First-principles data

AgIn2Ga3S4Se4 [P2] was studied in r2SCAN, where its average volume per atom equals 25.0 Å³/atom.

BaCuCrAs2 [I-4m2] was studied in SevenNet-l3i5 (machine-learned potential), where its average volume per atom equals 22.1 Å³/atom.

Sr2PdPt [R3m] was studied in r2SCAN+D3(BJ), where its average volume per atom equals 32.8 Å³/atom.

Within r2SCAN, Al5P3AsSb [R3m] is found to have an average volume per atom of 22.6 Å³/atom.